Computed values

alpha-quartz SiO2 [P3221], Se on O's site, charge +1, spin 1/2, about C1 symmetry, nucleus: O with 2 Si at 1.62 Å, 3.12 Å from the atom with the most spin | hybrid DFT (HSE06) | ¹⁷O HFC principal value A$_{ii}$ (lowest in magnitude): -8.79 MHz | principal component of A(¹⁷O) with the second-largest magnitude: -8.82 MHz | ¹⁷O HFC principal value A$_{ii}$ (greatest in magnitude): -20.3 MHz | core-polarization contribution to the ¹⁷O isotropic hyperfine coupling constant: 2.82 MHz
monoclinic hafnium oxide [P2$_{1}$/c], Cu substituting for Hf, charge 0, spin 1/2, about C1 symmetry, nucleus: O with 3 Hf at 2.07 to 2.15 Å, 2.66 Å from the atom with the most spin | hybrid DFT (HSE06) (remark: a lower, rearranged state exists) | ¹⁷O HFC principal value A$_{ii}$ (lowest in magnitude): -0.45 MHz | principal component of A(¹⁷O) with the second-largest magnitude: -0.78 MHz | ¹⁷O HFC principal value A$_{ii}$ (greatest in magnitude): -15.3 MHz | core-polarization contribution to the ¹⁷O isotropic hyperfine coupling constant: 3.92 MHz
IGZO (InGaZnO$_{4}$) [P2/m], pair made of Al substituting for Ga and an O self-interstitial, Ga and Zn ordered in rows, charge +1, spin 1/2, about Cs symmetry, nucleus: O with 1 Zn at 2.00 Å and 3 In at 2.15 to 2.18 Å, 3.77 Å from the atom with the most spin, mean of 2 alike | hybrid DFT (HSE06) | ¹⁷O HFC principal value A$_{ii}$ (lowest in magnitude): -0.42 MHz | principal component of A(¹⁷O) with the second-largest magnitude: -0.51 MHz | ¹⁷O HFC principal value A$_{ii}$ (greatest in magnitude): -15.0 MHz | core-polarization contribution to the ¹⁷O isotropic hyperfine coupling constant: 4.00 MHz
alpha-Al2O3 [R-3c], As on Al's site, charge -3, spin 1/2, about C1 symmetry, nucleus: O with 3 Al at 1.77 to 1.91 Å and 1 As at 2.01 Å, 2.01 Å from the atom with the most spin | hybrid DFT (HSE06) (remark: this charge is never the stable one) | ¹⁷O HFC principal value A$_{ii}$ (lowest in magnitude): -17.9 MHz | principal component of A(¹⁷O) with the second-largest magnitude: -19.3 MHz | ¹⁷O HFC principal value A$_{ii}$ (greatest in magnitude): -42.3 MHz | core-polarization contribution to the ¹⁷O isotropic hyperfine coupling constant: 5.08 MHz
wurtzite ZnO [P63mc], Co on Zn's site, charge 0, spin 3/2, about C3v symmetry, nucleus: O with 4 Zn at 1.97 to 1.98 Å, 4.98 Å from the atom with the most spin, mean of 9 alike | hybrid DFT (HSE06) | ¹⁷O HFC principal value A$_{ii}$ (lowest in magnitude): -0.25 MHz | principal component of A(¹⁷O) with the second-largest magnitude: -0.26 MHz | ¹⁷O HFC principal value A$_{ii}$ (greatest in magnitude): -0.69 MHz | core-polarization contribution to the ¹⁷O isotropic hyperfine coupling constant: 0.05 MHz
tetragonal germanium dioxide, Ge vacancy defect, charge 0, spin 1, about Cs symmetry, nucleus: O with 1 O at 1.23 Å and 2 Ge at 2.13 to 2.17 Å, 1.23 Å from the atom with the most spin | hybrid DFT (HSE06) (remark: a lower, rearranged state exists; the state is in doubt; the ground state is unsure) | ¹⁷O HFC principal value A$_{ii}$ (lowest in magnitude): 25.5 MHz | principal component of A(¹⁷O) with the second-largest magnitude: -35.1 MHz | ¹⁷O HFC principal value A$_{ii}$ (greatest in magnitude): -54.0 MHz | core-polarization contribution to the ¹⁷O isotropic hyperfine coupling constant: 36.1 MHz
monoclinic zirconia, Ti substituting for Zr, charge -2, spin 1, about C1 symmetry, nucleus: O with 3 Zr at 2.10 to 2.22 Å and 1 Ti at 2.25 Å, 2.25 Å from the atom with the most spin | hybrid DFT (HSE06) | ¹⁷O HFC principal value A$_{ii}$ (lowest in magnitude): -1.11 MHz | principal component of A(¹⁷O) with the second-largest magnitude: 2.12 MHz | ¹⁷O HFC principal value A$_{ii}$ (greatest in magnitude): 3.49 MHz | core-polarization contribution to the ¹⁷O isotropic hyperfine coupling constant: 0.34 MHz
rock-salt magnesium oxide, H interstitial defect, charge 0, spin 1/2, about Td symmetry, nucleus: O with 1 H at 1.93 Å and 6 Mg at 2.06 to 2.19 Å, 1.93 Å from the atom with the most spin, mean of 4 alike | hybrid DFT (HSE06) (remark: this charge is never the stable one) | ¹⁷O HFC principal value A$_{ii}$ (lowest in magnitude): -67.0 MHz | principal component of A(¹⁷O) with the second-largest magnitude: -67.0 MHz | ¹⁷O HFC principal value A$_{ii}$ (greatest in magnitude): -124 MHz | core-polarization contribution to the ¹⁷O isotropic hyperfine coupling constant: 14.9 MHz
monoclinic gallium oxide, pair made of F substituting for O and a Ga vacancy defect, charge 0, spin 1, on the Ga site with 4 O at a mean 1.84 Å and the O site with 3 Ga at a mean 1.91 Å, about C1 symmetry, nucleus: O with 3 Ga at 1.87 to 2.01 Å, 3.18 Å from the atom with the most spin | hybrid DFT (HSE06) | ¹⁷O HFC principal value A$_{ii}$ (lowest in magnitude): 12.5 MHz | principal component of A(¹⁷O) with the second-largest magnitude: 12.8 MHz | ¹⁷O HFC principal value A$_{ii}$ (greatest in magnitude): -109 MHz | core-polarization contribution to the ¹⁷O isotropic hyperfine coupling constant: 35.0 MHz
anatase titanium dioxide [I4$_{1}$/amd], Al substituting for Ti, charge +1, spin 1, about Cs symmetry, nucleus: O with 3 Ti at 1.91 to 2.00 Å, 2.73 Å from the atom with the most spin, mean of 2 alike | hybrid DFT (HSE06) (remark: a lower, rearranged state exists) | ¹⁷O HFC principal value A$_{ii}$ (lowest in magnitude): -1.04 MHz | principal component of A(¹⁷O) with the second-largest magnitude: -1.09 MHz | ¹⁷O HFC principal value A$_{ii}$ (greatest in magnitude): -10.0 MHz | core-polarization contribution to the ¹⁷O isotropic hyperfine coupling constant: 2.44 MHz
zircon-type hafnium silicate, hafnium–oxygen divacancy, charge -3, spin 1/2, about Cs symmetry, nucleus: O with 1 Si at 1.60 Å and 1 Hf at 1.97 Å, 4.0 Å from the atom with the most spin | hybrid DFT (HSE06) | ¹⁷O HFC principal value A$_{ii}$ (lowest in magnitude): -0.84 MHz | principal component of A(¹⁷O) with the second-largest magnitude: -1.18 MHz | ¹⁷O HFC principal value A$_{ii}$ (greatest in magnitude): -5.33 MHz | core-polarization contribution to the ¹⁷O isotropic hyperfine coupling constant: 1.12 MHz
HZO (HfZrO$_{4}$) [Pc], Ti substituting for Hf, polar orthorhombic phase, Hf and Zr in alternate (001) planes, charge -1, spin 1/2, about C1 symmetry, nucleus: O with 2 Zr at 2.11 to 2.22 Å, 1 Ti at 2.14 Å and 1 Hf at 2.23 Å, 2.14 Å from the atom with the most spin | hybrid DFT (HSE06) | ¹⁷O HFC principal value A$_{ii}$ (lowest in magnitude): 0.10 MHz | principal component of A(¹⁷O) with the second-largest magnitude: 3.31 MHz | ¹⁷O HFC principal value A$_{ii}$ (greatest in magnitude): 3.94 MHz | core-polarization contribution to the ¹⁷O isotropic hyperfine coupling constant: -0.49 MHz
tetragonal strontium titanate, Al substituting for Ti, charge 0, spin 1/2, about C1 symmetry, nucleus: O with 1 Al at 1.90 Å, 1 Ti at 1.96 Å and 4 Sr at 2.75 to 2.78 Å, 2.61 Å from the atom with the most spin | hybrid DFT (HSE06) (remark: this charge is never the stable one; some of the distortion may be the host's own) | ¹⁷O HFC principal value A$_{ii}$ (lowest in magnitude): 2.26 MHz | principal component of A(¹⁷O) with the second-largest magnitude: 2.59 MHz | ¹⁷O HFC principal value A$_{ii}$ (greatest in magnitude): -46.7 MHz | core-polarization contribution to the ¹⁷O isotropic hyperfine coupling constant: 14.1 MHz